## monoclinic SnZrBr8 (P2, No. 3)
rVV10 results
ΔH_f: -1.29 eV/atom

## orthorhombic B4P2AsSb (Pmm2, No. 25)
DFT-PBEsol results
ΔH_f: -0.05 eV/atom

## orthorhombic NiYSi2 (Amm2, No. 38)
RPA@r2SCAN results
ΔH_f: -0.38 eV/atom

## B4PAs2Sb (R3m)
r2SCAN+D4 results
ΔH_f: -0.02 eV/atom

## monoclinic Pt2RbKCs2C4 (Cm, No. 8)
PET-OMat-S (machine-learned potential) results
ΔH_f: -0.13 eV/atom

## Si4GePt3 (R3)
DFT-HSE06 results
remark: doubtful: it includes the strain energy of another functional's geometry
ΔH_f: -0.23 eV/atom

## orthorhombic Ag2AuZr (Pmm2, No. 25)
DFT-HSE06 results
remark: doubtful: it includes the strain energy of another functional's geometry
ΔH_f: -0.15 eV/atom

## rhombohedral CdAg2GeCl6 (R3, No. 146)
DFT (LDA) results
remark: doubtful: it includes the strain energy of another functional's geometry
ΔH_f: -0.83 eV/atom